{"compound": "low-density non-crystalline InGaZnO4 (mass density 5.24 g/cm³)", "system": "O atom (bonded to 1 Ga and 2 Zn; 3.01 Å from the defect) at an O vacancy holding one H (charge -1; as H on metal; the missing O was bonded to 2 Ga and 1 Zn; nearest metals Ga at 1.8 Å, Ga at 1.9 Å, Zn at 2.4 Å, Zn at 3.1 Å and Zn at 3.3 Å)", "method": "r2SCAN", "remark": "such values missed their lab check; a learned potential made the glass; metals trap two of the electrons, and in HSE06 such forms are almost never as stable as charge +1", "¹⁷O NMR quadrupolar coupling parameter C_Q [MHz]": 2.75, "EFG asymmetry parameter η": 0.65}
{"compound": "amorphous In-Ga-Zn oxide (In:Ga:Zn = 2:1:1)", "system": "O atom (bonded to 4 In; 2.67 Å from the defect) at interstitial H (charge -1; as H on metal; nearest metals In at 1.8 Å, Zn at 2.0 Å, In at 2.8 Å, In at 2.9 Å and Ga at 2.9 Å)", "method": "LAK on r2SCAN geometries", "remark": "such values missed their lab check; a learned potential made the glass; usually not the lowest form at this charge", "¹⁷O NMR quadrupolar coupling parameter C_Q [MHz]": -0.93}